Calculated properties

At the PBEsol level, NaSnAs [P3m1] shows a mean atomic volume of 27 Å³/atom.

According to HSE06, PbNbO3 [Pm-3m] has a mean atomic volume of 13 Å³/atom.

At the optPBE-vdW level, In$_2$PdBa [Cmcm] shows a ΔH$_f$ of -0.6 eV atom⁻¹.

At the r2SCAN+D3(BJ) level, TaNaOCl$_4$ [C2] (-0.8% biaxial strain in the (100) plane) (remark: without LO-TO splitting) shows a highest phonon wavenumber at q = 0 (without LO–TO splitting) of 497 cm-1.

According to CHGNet 0.3.0 (machine-learned potential), CuPdSr$_2$ [R3m] (-2% biaxial strain in the (11-20) plane) has a strain energy of 2.268 meV atom⁻¹ and an average in-plane stress (tensile positive) of -0.578 GPa.

According to DD-PBE0, Zn$_2$CaSrCl$_8$ [I$\bar{4}$] (+1.8% shear strain between [001] and [110]) has a theoretical band gap of 7.4 eV.

According to PBEsol, Fr2Ag5AuS4 [C2/m] has a density of 5.886 g cm⁻³, an average nearest-neighbor distance ⟨d$_{NN}$⟩ of 2.568 angstrom, an a-axis lattice constant of 15.95 angstrom, a unit-cell edge length b of 5.832 angstrom, a lattice parameter c of 10.22 angstrom and an angle between the a and c axes of the conventional cell of 128.9 degrees.

According to HSE06, KScTe$_2$ [P$\bar{4}$2$_1$m] has a lowest q = 0 optical phonon frequency ν$_{opt}$ (minus sign if imaginary) of -89.52 cm-1.